We ran HSE06@PBE on Ga4TeSe2S (P3m1, No. 156) and found that its calculated energy gap is 1.2 eV.

We ran PBE on FeInO3 (R32, No. 155) (remark: not the ground state) and found that its calculated energy gap is 0.2 eV.

We ran PBEsol on K3ScCl6 (Fm-3m, No. 225) and found that its calculated energy gap is 4.1 eV.

We ran rSCAN on Mg3Hg2ZnSe6 (P3m1, No. 156) and found that its calculated energy gap is 0.9 eV.

When CdS (P6_3mc, No. 186) is calculated with PBE0@PBE, the calculated energy gap is 2.6 eV. In experiments on CdS (sphalerite, F-43m), the band gap is 2.4 eV.

When YCuOS (Pmm2, No. 25) ((001) biaxial strain, ε = +1.6%) is calculated with PBEsol, the calculated energy gap is 0.0 eV.

When Sn2Mo2S7Se (P3m1, No. 156) is calculated with rev-vdW-DF2, the calculated energy gap is 0.0 eV.

When K4ZnCSe (R3m, No. 160) is calculated with r2SCAN, the calculated energy gap is 0.2 eV.